Simulation summary

ScGaN₂ in Imma, no. 74 / DFT-PBE (remark: doubtful: it includes the strain energy of another functional's geometry) / ΔE vs. R3̄m order: 22.55 meV atom⁻¹
TiTaVSi₆ in P2, no. 3, -3% biaxial strain in the (001) plane / DFT-r2SCAN / maximum first-shell Ta–neighbour separation r_max: 2.708 Å / out-of-plane strain normal to (001): 1.331 %